Calculated properties

According to DFT-r2SCAN, the P_i defect in Ti5Si3 (pentatitanium trisilicide) (P6_3/mcm, #193) has a single-atom phosphorus binding energy in the host of 2.41 eV, a volume occupied by a single inserted P atom of 10.7 Å3 and a change in the cell's net magnetic moment due to a single phosphorus interstitial of 0.10 μB.
At the DFT-r2SCAN level, the P_i defect in La2MgRuO6 (lanthanum magnesium ruthenium oxide) (R-3, #148) (remark: with the framework broken) shows a single-atom phosphorus binding energy in the host of -1.63 eV.
According to DFT-r2SCAN, the P_i defect in Ba2Pd9Sb3 (barium palladium antimonide) (C2/c, #15) has a single-atom phosphorus binding energy in the host of 0.38 eV, a volume occupied by a single inserted P atom of 19.5 Å3 and a change in the cell's net magnetic moment due to a single phosphorus interstitial of 0.00 μB.
According to DFT-r2SCAN, the P_i defect in Hf2GaC (hafnium gallium carbide) (P6_3/mmc, #194) (remark: with one Ga atom pushed out of its site, with the framework broken) has a single-atom phosphorus binding energy in the host of 1.17 eV.